Calculated properties

| compound | symmetry | case | functional | remark | result |
|---|---|---|---|---|---|
| hexagonal Ni1 Sn1 Y1 | #189 | (10-10) slab, 12.5 Å film | optPBE-vdW | - | electronic density of states near the Fermi level (within about 0.2 eV) 0.668 states/eV per atom |
| orthorhombic Cu5 Pd6 Ta1 | #65 | (010) slab, 11.8 Å film | r2SCAN+SOC | - | electronic density of states near the Fermi level (within about 0.2 eV) 0.312 states/eV per atom |
| orthorhombic Pt1 Ru6 Ta5 | #71 | (001) slab, 12.7 Å film | HSE12s | - | electronic density of states near the Fermi level (within about 0.2 eV) 0.485 states/eV per atom |
| orthorhombic Ge1 Nb1 Ni1 | #62 | (010) slab, 3.7 Å film | r2SCAN | - | electronic density of states near the Fermi level (within about 0.2 eV) 0.972 states/eV per atom |
| Ag1 Au1 Hf1 | - | (110) slab, about 8 Å thick, with Hg for the outermost Ag | HISS | - | electronic density of states near the Fermi level (within about 0.2 eV) 0.461 states/eV per atom |
| MnRhPtAl | F-43m | (110) surface, 6.4 Å film | HLE17 | - | electronic density of states near the Fermi level (within about 0.2 eV) 0.337 states/eV per atom; spin polarization P close to the Fermi level -12.79 %; largest atomic spin magnetic moment 4.328 μB |
| Cu3Au-type Pt3Sn | - | (311) slab, 6.0 Å film | HSE06 | - | electronic density of states near the Fermi level (within about 0.2 eV) 0.454 states/eV per atom |
| Al2 In1 Zn2 | - | (100) slab, about 10 Å thick (on the ordered crystal's own axes), with Mg for the outermost In | PBEsol | doubtful | electronic density of states near the Fermi level (within about 0.2 eV) 0.482 states/eV per atom |
| rhombohedral C3 Nb3 Zr1 | #160 | (11-20) slab, 7.9 Å film | r2SCAN+SOC | - | electronic density of states near the Fermi level (within about 0.2 eV) 0.641 states/eV per atom |
| L1₂-ordered Pt3Ag | - | (311) slab, 3.6 Å film | r2SCAN | doubtful | electronic density of states near the Fermi level (within about 0.2 eV) 1.182 states/eV per atom |
| hexagonal Al3 Co2 Ti3 | #189 | (10-10) slab, 5.8 Å film | WC | - | electronic density of states near the Fermi level (within about 0.2 eV) 0.978 states/eV per atom |
| orthorhombic Nb1 Pd2 | #71 | (010) slab, 7.8 Å film | BLYP | - | electronic density of states near the Fermi level (within about 0.2 eV) 0.888 states/eV per atom |
| orthorhombic In1 Ni2 Zr2 | #65 | (110) slab, 11.3 Å film | BEEF-vdW | - | electronic density of states near the Fermi level (within about 0.2 eV) 0.871 states/eV per atom |
| rhombohedral Cu2 Ga1 Rh1 Sc4 | #166 | (10-10) slab, 6.6 Å film | r2SCAN | - | electronic density of states near the Fermi level (within about 0.2 eV) 0.633 states/eV per atom |
| tetragonal Fe1 Sc1 Si1 | #139 | (100) slab, 7.7 Å film | r2SCAN | - | electronic density of states near the Fermi level (within about 0.2 eV) 0.574 states/eV per atom; spin polarization P close to the Fermi level 0.30 %; largest atomic spin magnetic moment 2.722 μB |
| hexagonal C1 Nb1 Ru1 Zr1 | #187 | (11-20) slab, 7.8 Å film | r2SCAN+SOC | - | electronic density of states near the Fermi level (within about 0.2 eV) 0.498 states/eV per atom |
| rhombohedral Al3 Cu4 | #160 | (11-20) slab, 4.1 Å film | PBEsol | doubtful | electronic density of states near the Fermi level (within about 0.2 eV) 0.378 states/eV per atom |
| hexagonal Mo1 Ru7 | #187 | (11-20) slab, 4.1 Å film | HSE06 | - | electronic density of states near the Fermi level (within about 0.2 eV) 0.727 states/eV per atom |
| orthorhombic Ga1 Te1 Y2 | #63 | (001) slab, 10.3 Å film | MS-PBEl | - | electronic density of states near the Fermi level (within about 0.2 eV) 0.688 states/eV per atom |
| Nb2TiSe6 | C2/m | sheet, 2 layers | r2SCAN+rVV10 | - | electronic density of states near the Fermi level (within about 0.2 eV) 0.567 states/eV per atom |
| hexagonal Al1 C1 Cr1 Zr1 | #187 | - | BLYP | - | electronic density of states near the Fermi level (within about 0.2 eV) 0.672 states/eV per atom; spin polarization P close to the Fermi level 35.67 %; largest atomic spin magnetic moment 1.478 μB |
| tetragonal Nb2 Ni1 | #140 | (101) slab, 11.4 Å film | PBEsol | - | electronic density of states near the Fermi level (within about 0.2 eV) 1.151 states/eV per atom |
| trigonal In1 La2 Pd6 | #164 | (10-11) slab, 3.9 Å film | SG4 | - | electronic density of states near the Fermi level (within about 0.2 eV) 0.537 states/eV per atom |
| tetragonal Bi1 Ge2 Hf1 O8 | #119 | (100) slab, 3.4 Å film | r2SCAN | - | electronic density of states near the Fermi level (within about 0.2 eV) 0.139 states/eV per atom |